Calculated properties

r²SCAN ΔSCF on r²SCAN+rVV10 geometries gives a surface Rh atom (bonded to 9 Rh, and to Ti of the adsorbate; level with the adsorbate-free surface's top heavy atom; one of 2 alike) beside the adsorbed product of the step TiCl3* → TiCl2* + Cl* (earlier: TiCl4 dissociates at its bond to Cl) on pristine Rh(111) (coverage 1.01 per nm²) (remark: its lab check passed, but had no case like this; the product may have lower forms) a Rh 3d5/2 BE (vs. EF, one-point calibration to experiment) of 307.04 eV, a Rh 3d5/2 chemical shift referenced to the substrate's own Rh 3d5/2 line of -0.18 eV, a Rh 3d5/2 BE shift from the substrate line (initial-state part only) of -0.48 eV and a final-state term of ΔEB(Rh 3d5/2) relative to the substrate peak of 0.30 eV.